First-principles data

Q: What does vdW-DF-C09 give for ordered MgTe₀.₂₅Se₀.₇₅ [Cm] (remark: doubtful: it includes the strain energy of another functional's geometry)?
A: The MgTe–MgSe mixing energy (P63mc endmembers as reference) is 16.36 meV/atom.